DFT results

Within CCSD(T)//ωB97X-D3(BJ), the gas-phase dissociative electron attachment e⁻ + GaH2(NEtMe) → GaH2 + NEtMe⁻ (remark: not checked against measurements) is found to have a thermochemical threshold at 0 K of 2.92 eV. Sb_Te at the perfect screw dislocation in cadmium telluride [F-43m, No. 216] (Burgers vector 1/2⟨110⟩, line along ⟨110⟩, core structure: shuffle set, in the middle of a six-membered ring, one defect per 18.5 Å of line) was studied in dielectric-dependent r²SCAN hybrid on r²SCAN geometries (remark: the same calculation in r2SCAN missed its lab check in Si; the core shifts or is rebuilt, so it depends on the defects' spacing), where its defect–dislocation interaction energy at EF = Eg/2 above the VBM, attraction counted as positive, charge +1 at the core and -1 in bulk equals 0.38 eV. An In atom (bonded to 6 O at 2.10 to 2.43 Å) (the lower in coupling of 2 such) in am-InGaZnO4 (defect-free quenched configuration #6) was studied in HSE06 on r²SCAN geometries (remark: such values missed their lab check, which had only other elements; a learned potential made the glass), where its ¹¹⁵In NQCC (C_Q) equals -176 MHz. An ordered monolayer of the phosphonic acid C12H11O3P (R-PO(OH)2 → RPO3H* + H*, R = biphenyl-4-yl, H* on a surface anion) on bare monoclinic HfO2(001) (2.53 molecules per nm², 2 per cell) was studied in r²SCAN+rVV10 on rev-vdW-DF2 geometries (remark: this kind of calculation missed its lab check; such changes were mostly too negative; protons moved, so the layer isn't quite the equation's product; includes a rearrangement of the surface), where its work function change upon coating (vacuum level shift, no band bending) equals -0.94 eV.